Calculated properties

Task: estimate the r2SCAN result for a Ta₂V₂C₃(311̄) slab (C2/m, no. 12).
Answer: surface energy 2.1 J/m2

Q: What does r2SCAN give for LaAs₅ (P2₁/m, no. 11)?
A: The formation energy is -0.6 eV/atom.

Q: What does r2SCAN give for CoRu3Ga (Cm)?
A: The calculated band gap is 0.0 eV.

Q: What does r2SCAN give for a CuZnS₂(110) slab (I4̄2d, no. 122)?
A: The surface energy is 0.6 J/m2.

Q: What does HSE06 with spin-orbit coupling give for Ag₂HfTe₃ (C2/m, no. 12)?
A: The calculated band gap is 0.9 eV.

Task: estimate the r2SCAN result for cubic InP (F4̄3m, no. 216) (spin-unpolarized).
Answer: density 4.70 g/cm³ and cohesive energy 3.27 eV/atom
When InP (F-43m) is measured, the density is 4.79 g/cm³ (300 K) and the cohesive energy is 3.36 eV per atom (atomisation enthalpy).

Q: What does r2SCAN+U give for Sr₃Fe₂(SeO₃)₆ (R3̄c, no. 167)?
A: The volume is 15 Å³/atom.

Task: estimate the r2SCAN result for Mn₆ZnGaN₂ (P4/mmm, no. 123).
Answer: magnetic moment 0.0 μB/atom

Q: What does r2SCAN give for the (0001) surface of MnAl3 (P-6m2) (slab: large)?
A: The adsorption energy of Cl by r2SCAN is -1.975 eV.

Task: estimate the r2SCAN result for cubic LaAlO₃.
Answer: depth of the self-trapped hole's level 1.16 eV, hole self-trapping energy 0.32 eV and depth of the level of a hole self-trapped on O 1.16 eV

Q: What does r2SCAN give for ZrSnTe₄ (P2/m, no. 10)?
A: The formation energy is -0.6 eV/atom.

Q: What does r2SCANh give for GeSi2S6 (C2/c)?
A: The volume is 23 Å³/atom.

Task: estimate the r2SCANh result for KAg₇Cd₁₆Ga₈S₃₂ (Cm, no. 8) (spin-unpolarized).
Answer: density 4.57 g/cm³

Task: estimate the r2SCANh result for Mg₁₅HgTa₈N₂₄ (P1, no. 1).
Answer: calculated band gap 3.7 eV

Task: estimate the r2SCAN result for a Mg₃Hg₁₂RuS₁₆(211) slab (I4̄3m, no. 217) (remark: perhaps lowered by a distortion).
Answer: surface energy 0.3 J/m2

Task: estimate the r2SCAN+rVV10 result for Nd₂CdSb₄ (P4̄m2, no. 115).
Answer: shear modulus 31 GPa and Young's modulus 79 GPa

Task: estimate the r2SCAN+rVV10 result for an orthorhombic LaGaO₃(121) slab (Pnma, no. 62).
Answer: ionization potential 6.5 eV

Q: What does r2SCAN give for YZr₃O (Pm3̄m, no. 221)?
A: The bulk modulus is 106 GPa.

Q: What does r2SCAN0 give for CaMg₃O₄ (Cmmm, no. 65)?
A: The formation energy is -3.0 eV/atom.

Q: What does r2SCAN give for Ir₂NbAl (P4/mmm, no. 123)?
A: The density is 14.30 g/cm³, the energy above competing phases is -19 meV/atom, the cohesive energy is 6.94 eV/atom and the states at Fermi level is 0.42 per eV per atom.

Task: estimate the r2SCAN result for a Hf₅CrSb₂(110) slab (I4/mcm, no. 140).
Answer: surface energy 1.3 J/m2

Q: What does the study of a defect (r2SCAN, against HSE06's band edges) give for Ru on Cu's site in stannite Cu2ZnGeS4 (I-42m)?
A: The defect's formation energy in mid-gap, under the growth that favours it is 2.70 eV.

Task: estimate the r2SCAN+rVV10 result for Y₂Rh₃Al (R3̄m, no. 166).
Answer: bulk modulus 142 GPa

Q: What does r2SCAN+rVV10 give for Tl₃NbTe₄ (I4̄3m, no. 217)?
A: The volume is 36 Å³/atom.